DFT results

PBEsol predicts that NiPdCo [Imm2, no. 44] (-1.6% biaxial strain parallel to (001)) (remark: doubtful: differences from other cells or methods may come from unequal k-meshes, smearings or other settings) has a MCA energy (positive for easy-axis anisotropy) of -0.016 meV atom⁻¹ and a MAE density (easy axis if positive) of -0.223 MJ/m³. PBEsol gives GaNi3Co4 [I4/mmm, no. 139] (remark: doubtful) a MCA energy (positive for easy-axis anisotropy) of 0.096 meV atom⁻¹ and a MAE density (easy axis if positive) of 1.436 MJ/m³.